First-principles data

Q: What does r²SCAN give for KSeO2F [P21/m]?
A: The formation energy from the elements is -1.7 eV atom⁻¹.

Q: What does r²SCAN+U give for CrKO₂ [R3̄m]?
A: The formation energy from the elements is -2.1 eV atom⁻¹.